* nitrogen-vacancy–fluorine complex near the interface of HfO$_{2}$-capped GaN(0001), 1.5 Å inside GaN from interface 1, HfO$_{2}$/GaN on the (0001) Ga face: HSE06 (remark: one site in one model; the defect moves or rebonds away from this site; includes a wider rearrangement of the stack; its depth differs with its charge; not checked against measurements) binding energy (positive if bound) relative to interstitial F 5.1 Å into the GaN (Fermi level at the CBM of GaN) 1.63 eV